Simulation summary

r2SCAN+U run on La2CuAlO6 (space group R32), (10-11) surface (remark: may be polar) finished: surface energy = 1.53 J/m^2
r2SCAN run on sodium nickel oxide (space group C2/c, no. 15) (remark: the magnetic order is undecided) finished: magnetic moment = 0.25 μ_B/atom
r2SCAN+U run on Fe6In7AlO21 (space group P63/m, no. 176) finished: energy gain ΔE of the spin-spiral (SS) state vs. the lowest collinear state = 4.6 meV per magnetic atom, spin-spiral rotation angle per unit length = 273 ° per nm, modulation period of the spiral spin structure = 13 Å, angular deviation δθ from collinearity for the nearest twisted spin pair in the magnetic spiral = 62 deg
r2SCAN+U run on CaCoTeO5 (space group C2/c, no. 15) finished: atomic volume = 13.1 Å^3/atom